First-principles data

## zinc-blende AlP, substitutional sodium on the aluminum site
DD-RSH-CAM results
distance from the Na atom to its nearest neighbour, P (charge -1): 2.57 Å
displacement of the Na atom from the lattice site (charge -1): 0.24 Å